Computed values

1. Ba2La4As3O2 (No. 139): r²SCAN+rVV10 bulk modulus 62 GPa
2. TiV3 (No. 63): r²SCAN nearest neighbours (V–V) 2.62 Å, nearest neighbours (Ti–V) 2.64 Å
3. Cm2MoN4 (No. 70): r²SCAN mean Bader charge (Cm) 1.93 e, mean Bader charge (Mo) 2.16 e, mean Bader charge (N) -1.50 e
4. La4GaSn3 (No. 25): r²SCAN shear modulus 32.1 GPa, Young's modulus 81.2 GPa, Poisson ratio 0.27, density 6.50 g/cm³, hydrostatic bulk modulus 58.0 GPa, universal anisotropy index 0.96
5. LaNiAl2 (No. 63): r²SCAN shear modulus 45.8 GPa, Young's modulus 116 GPa, Poisson ratio 0.26, density 5.26 g/cm³, hydrostatic bulk modulus 80.8 GPa, universal anisotropy index 0.52
6. PuI2Br6 (No. 15): r²SCAN+rVV10 field gradient Vzz (I) 176 ×10²¹ V/m², field gradient's asymmetry (I) 0.00, quadrupole coupling size (I) 2927 MHz, highest NQR line (I) 878 MHz
7. ScAg2Ga2 (No. 166): r²SCAN unscreened plasma energy of free electrons 4.97 eV, least unscreened plasma energy over polarisations 4.26 eV, lowest plasmon 12.20 eV, plasmonic quality −ε1/ε2 at 633 nm 0.20, sunlight absorbed by an opaque piece 39 %, daylight through a 10 nm film 28 %
8. Na2LiY3Se6 (No. 12): r²SCAN+rVV10 volume 24.4 Å³/atom
9. Ca11GaP9 (Iba2): r²SCAN with spin–orbit coupling valence spin splitting 0.00 meV, conduction spin splitting 1 meV
10. lithium hexafluorozirconate (No. 14): HSE calculated band gap 8.61 eV
11. Ti3Ir2CuGa2Al (No. 38): r²SCAN nearest neighbours (Cu–Al) 2.48 Å, nearest neighbours (Cu–Ga) 2.49 Å, nearest neighbours (Ir–Al) 2.59 Å, nearest neighbours (Ti–Ir) 2.66 Å
12. Ba4GaAl3 (No. 25): r²SCAN electrons per atom (filled shells, Ba 5p) 6.0, band centre from the Fermi level (filled shells, Ba 5p) -14.15 eV, electrons per atom (filled shells, Ga 4s) 1.4, band centre from the Fermi level (filled shells, Ga 4s) -5.96 eV, electrons per atom (filled shells, Ga 4p) 3.0, band centre from the Fermi level (filled shells, Ga 4p) -1.49 eV